DFT results

Task: estimate the HSEsol result for double perovskite Ba2MnWO6 (Fm-3m).
Answer: theoretical Eg 2.14 eV

Task: estimate the MACE-MPA-0 (machine-learned potential) result for HgSiN2 (No. 156).
Answer: E_f 0.14 eV atom⁻¹

Q: What does LDA (VWN) give for lead(II) bromide (No. 136) (remark: doubtful)?
A: The average electron effective mass is 0.48 m_e.

Q: What does MS2 give for Na2Ag2TeSe (No. 99) (1 + 1 superlattice)?
A: The directionally averaged hole effective mass (harmonic mean) is 0.208 m_e.

Task: estimate the PBE+D3 result for a 2D sheet of cadmium chloride.
Answer: E_f -1.13 eV atom⁻¹

Task: estimate the DFT (LDA) result for rutile NbO2 (P42/mnm) (remark: doubtful: it includes the strain energy of another functional's geometry).
Answer: E_f -2.90 eV atom⁻¹
Measurements on it find a formation enthalpy of -797 kJ/mol (rutile type).

Q: What does MACE-MPA-0 (machine-learned potential) give for BaSrTaSnO6 (No. 123) (2 + 2 superlattice)?
A: The E_f is -2.69 eV atom⁻¹.

Q: What does MACE-MPA-0 (machine-learned potential) give for Hf2PdZn (P4/mmm)?
A: The bulk modulus K is 117 GPa.

Task: estimate the DFT-PBE result for Sn2SiGeC4 (P3m1) (2 + 2 superlattice).
Answer: mean atomic volume 13.8 Å3/atom

Q: What does DFT-PBEsol give for HfTiGe2 (No. 38)?
A: The electronic density of states near the Fermi level (within about 0.4 eV) is 0.522 states/eV per atom.

Task: estimate the DFT-r2SCAN result for a 2D sheet of niobium disulfide.
Answer: electronic density of states near the Fermi level (within about 0.2 eV) 0.852 states/eV per atom

Task: estimate the DFT-PBEsol result for TiCrNi2Sb2 (No. 160).
Answer: magnetization M 0.65 μB/atom

Q: What does DFT-PBEsol give for ScTlSeS (No. 11) (2 + 2 superlattice)?
A: The E_f is -1.33 eV atom⁻¹.

Q: What does DFT (LDA) give for As2SSeI2 (No. 31)?
A: The theoretical Eg is 1.03 eV.

Task: estimate the DFT (LDA) result for wurtzite AlN (P63mc).
Answer: average electron effective mass 0.30 m_e

Task: estimate the DFT (LDA) result for a 2D sheet of molybdenum ditelluride.
Answer: theoretical smallest valence-to-conduction band gap at the same k-point 1.213 eV